Relaxed structures from a DFT study of interstitial H near the interface of Al2O3 on In0.5Ga0.5As(110)

They can include metastable forms and reference structures, such as a clean host or a free molecule. Learned potentials proposed many of the starting structures, and made any amorphous part.

A periodic cell (Al60As54Ga30H5In24O90, charge +1), relaxed in r2SCAN:
263
Lattice="11.849 0 0 0 12.4576 0 0.4713 -0.3127 30.4117" pbc="T T T"
As 1.641 4.08 0.138
As 7.363 8.262 0.153
As 1.615 -0.002 0.305
As 7.824 4.142 0.421
Ga 3.229 5.95 0.485
Ga 9.088 1.9 0.629
Ga 8.894 6.453 0.644
As 1.911 8.205 0.576
Ga 8.931 10.037 0.703
As 7.736 12.285 0.794
Ga 2.801 2.081 0.86
Ga 2.847 10.465 0.862
H 8.554 12.3 2.071
In 0.244 4.114 2.383
In 6.162 4.144 2.512
As 10.421 6.163 2.55
In 6.094 8.202 2.455
In 0.188 12.358 2.529
As 10.497 2.025 2.619
As 4.474 2.115 2.624
As 4.471 6.146 2.598
In 0.185 8.211 2.614
As 10.431 10.264 2.627
As 4.453 10.264 2.651
In 5.885 12.413 2.723
As 1.704 4.108 4.591
As 7.68 4.09 4.638
Ga 9.039 6.172 4.649
As 7.642 8.231 4.585
As 1.742 12.396 4.644
Ga 3.081 2.049 4.705
Ga 9.031 2.013 4.661
Ga 3.134 6.134 4.678
As 1.767 8.212 4.677
Ga 3.079 10.313 4.727
Ga 8.999 10.308 4.669
As 7.629 12.402 4.688
In 0.129 -0.057 6.72
As 10.379 2.011 6.728
In 0.121 4.091 6.694
In 6.075 4.084 6.736
As 4.472 6.151 6.733
As 10.375 6.165 6.723
In 0.118 8.239 6.726
In 6.069 8.226 6.702
As 4.482 10.314 6.736
As 10.377 10.324 6.709
In 6.056 -0.047 6.795
As 4.452 2.024 6.759
As 1.722 -0.061 8.792
As 7.659 -0.053 8.849
Ga 3.069 2.028 8.833
Ga 9.023 2.018 8.822
As 1.701 4.095 8.786
As 7.659 4.085 8.819
Ga 3.073 6.165 8.782
Ga 9.02 6.164 8.815
As 1.715 8.246 8.788
As 7.665 8.241 8.777
Ga 3.083 10.318 8.781
Ga 9.016 10.327 8.784
As 4.459 6.158 10.813
As 4.483 10.317 10.796
As 10.362 10.327 10.84
In 11.973 -0.054 10.879
In 6.035 -0.037 10.922
As 4.434 2.022 10.903
As 10.368 2.021 10.899
In 6.051 4.083 10.904
In 11.978 4.083 10.9
As 10.38 6.163 10.89
In 6.054 8.227 10.853
In 11.971 8.252 10.881
Ga 8.908 10.351 12.846
As 1.76 -0.091 12.929
Ga 3.109 6.167 12.87
As 1.759 8.252 12.917
Ga 3.155 10.317 12.862
As 7.586 -0.015 13.017
Ga 3.109 2.001 13.017
Ga 8.976 2.028 12.974
As 1.764 4.088 12.954
As 7.603 4.106 13.017
Ga 8.992 6.166 12.959
As 7.614 8.226 12.95
As 10.26 10.291 14.848
In 11.846 -0.114 14.863
In 11.935 8.325 14.944
As 4.568 10.389 14.872
As 10.451 2.046 14.971
In 12.037 4.099 15.041
As 4.375 6.163 14.977
As 10.428 6.169 14.989
In 5.995 8.214 15.036
As 4.447 1.997 15.15
In 5.996 4.085 15.133
In 6.222 -0.008 15.31
Ga 2.606 6.467 16.681
Ga 3.012 10.321 16.734
As 1.6 -0.083 16.915
Ga 8.911 10.271 16.911
Ga 2.792 2.036 17.009
As 7.916 3.837 16.982
Ga 9.011 6.029 16.998
As 1.373 8.495 17.149
As 7.568 8.068 17.155
Ga 9.582 1.773 17.293
As 1.499 4.268 17.318
As 7.803 -0.016 17.434
H 3.978 10.448 17.983
H 7.167 3.981 18.292
O 3.583 6.644 18.317
O 10.323 9.987 18.27
O 10.804 2.816 18.436
O 9.969 5.544 18.839
O 3.395 1.447 18.887
O 10.456 0.484 19.022
O 4.971 4.064 19.12
Al 11.332 4.432 19.067
Al 10.975 11.344 19.184
Al 2.096 0.141 19.276
Al 3.779 5.281 19.386
Al 3.854 7.844 19.572
Al 7.031 8.438 19.596
O 5.156 9.022 19.565
Al 9.73 9.1 19.706
O 8.038 9.869 19.67
O 0.78 11.181 19.721
Al 11.159 1.82 19.945
O 8.754 7.658 19.86
Al 4.018 2.68 19.977
O 6.257 11.561 20.054
O 2.77 4.078 20.226
Al 8.992 6.024 20.233
O 3.189 11.283 20.244
O 1.097 1.362 20.258
O 2.29 8.368 20.345
Al 4.844 10.61 20.309
O 5.926 2.295 20.397
Al 6.237 4.011 20.372
O 0.707 5.705 20.404
O 7.339 5.385 20.522
O 4.508 6.492 20.518
Al 1.875 10.111 20.526
Al 6.307 0.671 20.741
O 10.938 3.605 20.722
O 11.27 8.538 20.66
O 10.059 10.746 20.748
Al 8.092 11.198 20.745
Al 0.779 7.397 20.882
O 8.037 0.524 21.094
O 6.688 7.941 21.374
Al 1.652 4.614 21.482
Al 5.932 6.314 21.59
O 10.66 1.193 21.678
O 3.543 2.14 21.666
Al 1.852 1.785 21.781
O 5.442 4.488 21.906
O 9.816 5.931 21.855
Al 11.162 9.955 21.959
O 5.246 0.413 22.074
O 1.17 9.97 22.142
O 4.967 10.183 22.088
Al 9 1.406 22.218
Al 10.201 4.199 22.223
O 7.748 10.484 22.38
O 1.134 3.198 22.517
Al 6.447 9.252 22.522
O 8.734 3.142 22.597
O 2.614 5.437 22.711
O 0.559 7.085 22.7
Al 11.462 0.422 23.045
O 1.41 0.502 22.951
Al 4.818 1.974 22.982
Al 10.615 7.157 22.976
O 5.191 6.585 23.163
O 10.406 8.885 23.171
Al 4.753 11.602 23.222
Al 4.315 5.022 23.319
O 11.023 11.245 23.292
O 8.921 0.439 23.704
O 11.12 4.385 23.706
Al 1.95 9.664 23.697
O 2.881 8.184 23.81
O 6.441 1.968 23.888
Al 1.951 6.624 23.896
Al 7.942 11.383 23.93
O 4.265 3.417 24.04
Al 7.587 3.305 24.098
O 3.197 10.891 24.118
O 4.085 0.736 24.154
O 6.127 8.738 24.159
O 6.243 11.681 24.193
Al 0.457 2.997 24.285
O 11.174 1.557 24.36
Al 4.518 7.652 24.378
Al 2.341 0.574 24.471
O 10.109 6.711 24.601
Al 10.703 10.039 24.587
O 6.91 4.752 24.655
O 3.583 6.038 24.909
O 0.686 9.678 24.905
O 8.85 10.276 24.949
O 2.051 2.242 24.966
Al 9.5 1.28 25.215
Al 11.215 5.339 25.24
Al 5.997 0.676 25.259
O 8.814 2.922 25.34
O 0.89 6.406 25.376
Al 3.688 2.795 25.573
O 12.075 3.849 25.845
Al 6.547 8.52 25.873
Al 3.313 11.023 25.947
O 2.045 -0.2 26.022
O 7.704 0.474 25.961
O 7.508 7.018 26.056
Al 9.256 7.033 26.127
O 4.813 8.182 26.102
O 5.007 1.807 26.34
Al 6.834 5.317 26.283
O 4.91 11.462 26.316
O 10.763 10.32 26.37
Al 3.772 5.624 26.636
O 2.988 3.999 26.735
O 10.191 5.662 26.75
O 2.511 9.711 26.814
Al 0.647 9.954 26.755
Al 8.964 10.109 26.77
O 10.079 1.412 26.87
O 7.12 9.821 26.919
Al 8.969 3.05 27.142
O 5.361 5.46 27.088
Al 1.171 6.819 27.111
Al 1.313 3.675 27.227
O 9.435 8.373 27.258
O 7.718 4.311 27.478
O 2.885 6.978 27.453
Al 3.743 8.572 27.478
O 12.158 8.28 27.608
Al 7.902 0.341 27.722
Al 5.74 10.732 27.694
Al 1.752 0.335 27.776
O 0.936 1.985 27.804
O 0.741 5.277 27.941
O 0.501 11.466 27.951
O 9.063 11.468 27.975
Al 4.948 1.216 28.082
Al 11.077 1.86 28.226
O 6.266 -0.123 28.304
O 3.372 0.572 28.254
O 8.031 1.991 28.27
O 10.394 3.51 28.301
Al 10.85 5.212 28.332
O 4.718 9.573 28.488
Al 10.63 8.255 28.591
Al 6.943 3.32 28.849
Al 10.718 11.483 28.762
O 5.417 2.575 29.035
O 10.525 6.613 29.344
O 10.704 0.709 29.491
O 10.589 9.809 29.474
H 4.691 5.826 29.708
H 1.461 8.056 29.799

A periodic cell (Al60As54Ga30H5In24O90, charge -1), relaxed in r2SCAN:
263
Lattice="11.849 0 0 0 12.4576 0 0.4713 -0.3127 30.4117" pbc="T T T"
As 1.917 7.976 0.015
As 1.655 4.108 0.132
As 7.345 8.257 0.162
As 1.603 0.149 0.271
As 7.811 4.178 0.429
Ga 3.253 5.947 0.429
Ga 9.031 1.945 0.67
Ga 8.92 6.49 0.709
Ga 8.893 10.035 0.737
As 7.706 12.314 0.788
Ga 2.768 2.141 0.882
Ga 2.203 10.598 1.531
H 8.538 12.326 2.055
In 0.212 4.275 2.336
In 0.595 8.527 2.31
In 0.083 0.042 2.454
In 6.144 4.181 2.521
As 10.557 6.437 2.539
In 6.06 8.243 2.458
As 4.474 2.139 2.628
As 10.45 2.176 2.642
As 4.463 6.17 2.594
As 4.434 10.294 2.611
As 10.442 10.294 2.604
In 5.864 12.415 2.719
As 1.707 4.132 4.555
As 7.703 4.167 4.629
Ga 9.099 6.245 4.573
As 1.805 8.225 4.631
As 7.642 8.268 4.578
Ga 8.999 10.34 4.622
As 1.746 12.398 4.568
As 7.644 -0.002 4.673
Ga 3.065 2.059 4.68
Ga 9.014 2.079 4.673
Ga 3.148 6.152 4.667
Ga 3.16 10.309 4.708
In 0.136 8.266 6.643
In 0.158 -0.033 6.65
As 10.407 2.043 6.725
As 4.465 2.061 6.742
In 0.143 4.131 6.655
In 6.095 4.126 6.709
As 4.485 6.181 6.738
As 10.387 6.197 6.704
In 6.08 8.259 6.683
As 10.391 10.353 6.679
In 6.08 -0.007 6.771
As 4.506 10.356 6.761
As 1.723 8.275 8.747
As 1.734 -0.033 8.762
As 7.684 -0.028 8.837
Ga 9.055 2.041 8.805
Ga 3.092 2.053 8.807
As 1.719 4.122 8.769
As 7.683 4.107 8.806
Ga 3.088 6.196 8.767
Ga 9.044 6.188 8.789
As 7.686 8.264 8.765
Ga 3.102 10.346 8.773
Ga 9.045 10.349 8.752
In 11.998 -0.037 10.849
As 4.478 6.178 10.81
In 6.079 8.246 10.834
In 11.997 8.27 10.843
As 4.5 10.335 10.8
As 10.383 10.345 10.829
In 6.061 -0.021 10.9
As 4.454 2.038 10.898
As 10.392 2.039 10.898
In 6.073 4.101 10.88
In 12.003 4.103 10.876
As 10.402 6.181 10.883
Ga 8.937 10.361 12.836
As 1.778 -0.081 12.919
As 1.784 4.098 12.947
Ga 3.132 6.179 12.862
Ga 9.02 6.179 12.95
As 7.636 8.237 12.945
As 1.777 8.263 12.901
Ga 3.18 10.328 12.859
As 7.608 -0.004 13.011
Ga 3.133 2.01 13.007
Ga 9.002 2.039 12.964
As 7.625 4.117 13.007
In 11.871 -0.111 14.856
In 11.967 8.33 14.935
As 10.28 10.293 14.852
As 4.593 10.394 14.874
As 10.47 2.049 14.975
In 12.061 4.101 15.033
As 4.396 6.166 14.976
As 10.451 6.175 14.995
In 6.021 8.217 15.029
In 6.019 4.086 15.117
As 4.466 1.998 15.155
In 6.252 -0.003 15.303
Ga 2.63 6.455 16.682
Ga 3.046 10.325 16.74
As 1.616 -0.09 16.924
Ga 8.929 10.267 16.915
Ga 2.812 2.028 17.017
As 7.93 3.838 16.982
Ga 9.031 6.026 17.002
As 1.407 8.494 17.145
As 7.582 8.062 17.164
Ga 9.602 1.779 17.295
As 1.513 4.26 17.318
As 7.824 -0.016 17.439
H 4.012 10.463 17.987
H 7.173 3.986 18.287
O 3.596 6.621 18.325
O 10.333 9.974 18.279
O 10.829 2.807 18.452
O 3.405 1.429 18.902
O 9.979 5.531 18.855
O 10.473 0.47 19.035
O 4.983 4.04 19.139
Al 11.349 4.427 19.094
Al 10.981 11.328 19.202
Al 2.105 0.122 19.29
Al 3.79 5.26 19.397
Al 3.86 7.824 19.581
Al 7.037 8.421 19.614
O 5.159 9.004 19.574
Al 9.738 9.084 19.714
O 8.044 9.852 19.67
O 0.788 11.159 19.732
O 8.76 7.642 19.879
Al 11.171 1.805 19.963
Al 4.022 2.66 19.998
O 6.26 11.541 20.066
O 2.772 4.06 20.229
Al 8.996 6.005 20.248
O 3.192 11.257 20.25
O 1.109 1.341 20.277
O 2.293 8.34 20.349
Al 4.848 10.59 20.329
O 5.933 2.272 20.419
Al 6.242 3.989 20.399
O 0.702 5.674 20.398
O 7.344 5.363 20.533
O 4.515 6.474 20.525
Al 1.88 10.084 20.54
O 11.288 8.523 20.65
O 10.94 3.586 20.739
Al 6.303 0.646 20.771
O 10.064 10.721 20.756
Al 8.09 11.172 20.757
Al 0.781 7.368 20.89
O 8.037 0.498 21.108
O 6.688 7.923 21.389
Al 1.649 4.584 21.489
Al 5.929 6.297 21.612
O 10.665 1.171 21.687
O 3.544 2.127 21.683
Al 1.856 1.756 21.811
O 5.44 4.477 21.918
O 9.819 5.906 21.867
Al 11.177 9.928 21.967
O 5.216 0.378 22.078
O 4.96 10.155 22.101
Al 9.004 1.382 22.229
Al 10.199 4.173 22.243
O 1.187 9.94 22.157
O 7.75 10.451 22.382
O 1.13 3.174 22.526
O 8.731 3.116 22.599
Al 6.44 9.228 22.551
O 2.611 5.418 22.702
O 0.555 7.047 22.696
O 1.408 0.469 22.97
Al 4.811 1.94 23.011
Al 10.617 7.126 22.999
Al 11.459 0.398 23.064
O 5.185 6.57 23.178
O 10.416 8.854 23.166
Al 4.739 11.572 23.247
Al 4.308 5.003 23.339
O 11.032 11.215 23.288
O 8.933 0.411 23.706
O 11.118 4.359 23.722
Al 1.963 9.643 23.727
O 2.876 8.152 23.814
O 6.44 1.931 23.885
Al 1.946 6.593 23.908
Al 7.951 11.357 23.935
Al 7.579 3.269 24.108
O 4.262 3.391 24.05
O 4.073 0.705 24.168
O 6.115 8.717 24.184
O 3.206 10.864 24.16
O 6.254 11.658 24.171
Al 0.456 2.966 24.311
O 11.167 1.532 24.375
Al 4.507 7.627 24.409
Al 2.328 0.531 24.509
O 6.924 4.736 24.637
O 10.1 6.687 24.613
Al 10.715 10.011 24.591
O 3.568 5.993 24.893
O 0.687 9.644 24.912
O 8.867 10.251 24.933
O 2.051 2.211 24.962
Al 9.482 1.247 25.236
Al 5.979 0.606 25.298
O 8.808 2.895 25.345
Al 11.211 5.309 25.265
O 0.876 6.38 25.377
Al 3.684 2.764 25.59
O 12.073 3.816 25.862
Al 6.518 8.493 25.911
O 7.72 0.439 25.957
Al 3.327 11.027 26.019
O 2.019 -0.234 26.056
O 7.497 6.997 26.067
Al 9.247 7.014 26.145
O 4.789 8.143 26.127
O 5.025 1.8 26.339
Al 6.833 5.294 26.27
O 4.954 11.491 26.28
O 10.77 10.315 26.358
Al 3.753 5.584 26.624
O 2.969 3.962 26.739
O 10.167 5.627 26.754
O 2.514 9.699 26.844
Al 0.649 9.944 26.776
Al 8.979 10.097 26.764
O 10.062 1.393 26.887
O 7.141 9.821 26.886
O 5.347 5.399 27.045
Al 1.155 6.804 27.129
Al 8.967 3.045 27.152
Al 1.301 3.647 27.269
O 9.436 8.364 27.256
O 2.873 6.932 27.395
O 7.718 4.309 27.474
O 12.136 8.269 27.589
Al 3.715 8.541 27.569
Al 7.937 0.342 27.73
Al 5.778 10.74 27.672
O 0.927 1.954 27.822
Al 1.746 0.293 27.887
O 0.708 5.255 27.931
O 0.48 11.428 27.982
O 9.073 11.449 27.974
Al 4.968 1.202 28.089
O 3.415 0.498 28.177
Al 11.068 1.835 28.25
O 6.296 -0.121 28.288
O 8.017 1.997 28.268
O 10.389 3.49 28.308
Al 10.825 5.197 28.349
O 4.79 9.567 28.418
Al 10.629 8.248 28.604
Al 10.708 11.465 28.811
Al 6.93 3.335 28.862
O 5.415 2.566 29.033
O 10.494 6.606 29.332
O 10.672 0.695 29.508
O 10.569 9.79 29.494
H 4.924 5.514 29.83
H 1.228 6.906 29.807

A periodic cell (Al60As54Ga30H5In24O90, charge -1), relaxed in r2SCAN:
263
Lattice="11.849 0 0 0 12.4576 0 0.4713 -0.3127 30.4117" pbc="T T T"
As 1.849 4.275 0.139
As 7.345 8.304 0.223
As 2.016 8.477 0.25
As 1.789 0.142 0.303
As 7.797 4.128 0.411
Ga 3.327 6.291 0.549
Ga 9.098 1.903 0.626
Ga 8.867 6.444 0.601
Ga 8.942 10.053 0.741
Ga 2.963 2.253 0.816
As 7.733 12.313 0.802
Ga 3 10.569 0.879
H 8.596 12.32 2.051
In 0.332 4.223 2.282
In 0.373 8.299 2.316
In 0.288 -0.005 2.461
In 6.215 4.229 2.541
As 10.51 6.275 2.459
In 6.138 8.309 2.535
As 10.579 2.113 2.571
As 10.545 10.325 2.588
As 4.555 2.205 2.669
As 4.562 6.245 2.673
As 4.567 10.405 2.725
In 5.989 0.075 2.796
As 1.798 0.015 4.631
Ga 9.145 2.107 4.636
As 1.751 4.187 4.557
As 7.795 4.185 4.625
Ga 9.169 6.265 4.588
As 1.8 8.292 4.563
As 7.762 8.318 4.6
Ga 9.13 10.384 4.641
As 7.768 0.032 4.712
Ga 3.13 2.13 4.698
Ga 3.177 6.223 4.681
Ga 3.133 10.383 4.717
In 0.207 8.307 6.643
In 0.207 0.016 6.703
As 4.528 2.094 6.747
As 10.465 2.088 6.729
In 0.205 4.166 6.668
In 6.155 4.158 6.693
As 4.538 6.221 6.731
As 10.46 6.237 6.704
In 6.146 8.292 6.676
As 4.547 10.375 6.729
As 10.467 10.391 6.71
In 6.131 0.014 6.766
As 1.783 8.299 8.742
As 1.798 -0.004 8.782
As 7.722 0 8.836
Ga 3.15 2.083 8.818
Ga 9.088 2.074 8.798
As 7.722 4.144 8.798
As 1.779 4.151 8.77
Ga 3.15 6.222 8.771
Ga 9.091 6.221 8.784
As 7.73 8.295 8.768
Ga 3.157 10.369 8.766
Ga 9.085 10.38 8.764
As 4.52 6.201 10.813
In 0.186 8.293 10.831
In 6.117 8.268 10.837
As 4.542 10.357 10.791
As 10.425 10.37 10.828
In 0.187 -0.009 10.855
In 6.097 0.003 10.901
As 4.497 2.065 10.902
As 10.426 2.064 10.885
In 0.192 4.125 10.866
In 6.116 4.127 10.88
As 10.441 6.205 10.873
Ga 3.204 10.347 12.845
Ga 8.969 10.379 12.834
As 1.806 -0.061 12.92
As 1.809 4.116 12.934
Ga 3.159 6.196 12.86
Ga 9.054 6.198 12.947
As 1.804 8.282 12.888
As 7.671 8.255 12.937
As 7.643 0.013 13.001
Ga 3.16 2.032 13.008
Ga 9.033 2.056 12.959
As 7.662 4.136 12.999
As 4.618 10.408 14.848
In 11.889 -0.099 14.856
In 11.984 8.347 14.922
As 10.296 10.308 14.851
As 10.486 2.058 14.969
In 12.075 4.109 15.016
As 4.424 6.182 14.963
As 10.473 6.19 14.99
In 6.045 8.232 15.017
As 4.486 2.017 15.145
In 6.044 4.101 15.106
In 6.264 0.016 15.283
Ga 2.642 6.449 16.663
Ga 3.077 10.345 16.721
As 1.64 -0.081 16.904
Ga 8.916 10.286 16.905
Ga 2.819 2.042 17.008
As 7.946 3.849 16.965
Ga 9.041 6.04 16.999
As 1.44 8.507 17.116
As 7.583 8.076 17.153
Ga 9.623 1.777 17.303
As 1.522 4.264 17.286
As 7.814 0.001 17.42
H 4.055 10.495 17.954
H 7.162 4.018 18.25
O 3.596 6.612 18.308
O 10.303 10.006 18.272
O 10.86 2.829 18.426
O 9.971 5.553 18.832
O 3.39 1.432 18.892
O 10.444 0.498 19.01
O 4.992 4.033 19.134
Al 11.343 4.453 19.105
Al 10.941 11.35 19.216
Al 2.081 0.128 19.282
Al 3.805 5.257 19.385
Al 3.84 7.819 19.567
Al 7.013 8.425 19.613
O 5.139 8.998 19.553
Al 9.709 9.094 19.695
O 8.019 9.858 19.672
O 0.758 11.183 19.713
O 8.733 7.646 19.853
Al 11.144 1.828 19.955
Al 4.008 2.661 19.99
O 6.231 11.532 20.056
O 2.762 4.064 20.19
Al 8.981 6.012 20.235
O 3.161 11.242 20.22
O 1.08 1.358 20.256
O 0.66 5.638 20.309
O 2.256 8.337 20.295
Al 4.819 10.581 20.312
O 5.907 2.262 20.429
Al 6.238 3.977 20.411
O 7.335 5.357 20.515
O 4.512 6.477 20.509
Al 1.836 10.079 20.514
O 11.263 8.551 20.585
O 10.854 3.577 20.719
Al 6.263 0.632 20.772
Al 0.727 7.356 20.791
O 10.035 10.736 20.763
Al 8.057 11.16 20.782
O 7.999 0.485 21.101
O 6.67 7.924 21.385
Al 1.643 4.599 21.456
Al 5.914 6.295 21.609
O 10.632 1.157 21.672
O 3.505 2.134 21.667
Al 1.813 1.78 21.794
O 9.798 5.904 21.844
O 5.438 4.476 21.918
Al 11.148 9.915 21.967
O 5.154 0.358 22.059
O 1.151 9.944 22.135
O 4.928 10.136 22.079
Al 8.969 1.373 22.214
Al 10.122 4.164 22.229
O 7.716 10.444 22.405
O 1.09 3.205 22.493
O 8.651 3.1 22.577
O 2.641 5.426 22.629
O 0.535 7.039 22.554
Al 6.404 9.218 22.559
O 1.376 0.482 22.942
Al 11.429 0.376 23.045
Al 4.758 1.926 22.997
Al 10.633 7.091 23.012
O 5.174 6.567 23.175
O 10.423 8.829 23.167
Al 4.685 11.544 23.225
Al 4.296 5.002 23.344
O 11.016 11.195 23.308
O 8.891 0.403 23.69
O 11.006 4.292 23.712
O 2.842 8.133 23.748
Al 1.914 9.607 23.706
Al 1.896 6.561 23.83
O 6.379 1.904 23.871
O 4.218 3.38 24.033
Al 7.902 11.363 23.97
Al 7.509 3.248 24.097
O 3.163 10.828 24.131
O 4.031 0.687 24.159
O 6.061 8.709 24.191
O 6.189 11.631 24.162
Al 0.383 2.982 24.288
O 11.134 1.508 24.354
Al 4.441 7.606 24.393
Al 2.283 0.561 24.484
O 9.996 6.664 24.581
Al 10.711 9.975 24.613
O 6.817 4.687 24.654
O 2.002 2.233 24.938
O 3.537 6.006 24.889
O 0.672 9.611 24.932
O 8.864 10.269 24.948
O 0.803 6.213 25.09
Al 9.464 1.247 25.198
Al 11.193 5.303 25.243
Al 5.901 0.598 25.266
O 8.733 2.863 25.335
Al 3.634 2.799 25.585
O 7.635 0.393 25.92
O 11.936 3.738 25.872
Al 6.452 8.446 25.907
O 1.983 -0.228 26.013
Al 3.252 10.991 25.969
O 7.401 6.943 26.077
Al 9.161 6.939 26.111
O 4.713 8.127 26.128
O 4.96 1.792 26.338
Al 6.698 5.253 26.285
O 4.869 11.456 26.282
O 10.751 10.172 26.417
Al 3.592 5.629 26.639
O 2.89 3.964 26.727
O 10.048 5.53 26.694
Al 0.627 9.769 26.834
Al 8.93 10.034 26.757
O 9.998 1.331 26.861
O 2.481 9.678 26.86
O 7.078 9.778 26.878
O 5.202 5.372 27.038
Al 8.88 3.034 27.131
Al 1.221 3.653 27.208
O 9.353 8.291 27.234
O 7.588 4.254 27.483
Al 3.679 8.523 27.564
Al 7.878 0.299 27.678
O 2.852 6.914 27.659
Al 5.716 10.708 27.651
Al 1.689 0.286 27.787
O 0.88 1.947 27.821
O 12.143 8.209 27.847
O 9.022 11.416 27.936
O 0.644 5.173 27.973
O 0.461 11.406 27.975
Al 4.904 1.161 28.069
O 3.337 0.495 28.182
Al 11.011 1.815 28.196
O 7.952 1.946 28.245
O 6.238 -0.159 28.273
O 10.287 3.443 28.296
Al 10.751 5.149 28.261
Al 1.294 6.826 28.546
O 4.729 9.558 28.465
Al 10.514 8.21 28.595
Al 10.67 11.433 28.74
Al 6.867 3.257 28.868
O 5.352 2.481 29.097
O 10.293 6.533 29.257
O 10.655 0.667 29.472
O 10.48 9.78 29.476
H 4.911 5.964 29.853
H 0.848 6.428 30.024
